Simulation summary

niobium molybdenum carbide NbMoC2 in P63/mmc, no. 194 / DFT (PBEsol) / density of states within about 0.4 eV of the Fermi level: 0.749 states/eV per atom
tantalum platinum selenide TaPtSe4 in P-3m1, no. 164, (1+1) SL / MS2 / density of states within about 0.4 eV of the Fermi level: 0.309 states/eV per atom
intermetallic TaMnNi2 in I4/mmm, no. 139 / WC / magnetic moment: 0.61 μB per atom
Zn4S2TeSe in P2221, no. 17, (2+2) SL / DFT (r2SCAN) / volume: 22.4 Å³ per atom
intermetallic Cr2FeAl in Immm, no. 71 / RPA@r²SCAN / formation energy: -0.11 eV per atom
BaSrS6 in C2, 1 + 1 superlattice / DFT (PBEsol) / hole mass (harmonic mean over directions): 0.731 m_e
zirconium silicide Zr2Si in P4/nmm, no. 129 / rSCAN / calculated band gap: 0.00 eV; vs experiment: Zr2Si (tetragonal, I4/mcm): band gap 0 eV (metallic, no gap)
Zr4CoRh in P4/mmm, 1 + 1 superlattice / DFT (PBEsol) / calculated band gap: 0.00 eV